Calculated properties

rock salt ZrN(001) surface (space group No. 225), 13.7 Å thin film
functional: PBE
remark: doubtful: it includes the strain energy of another functional's geometry
surface energy: 1.30 J/m²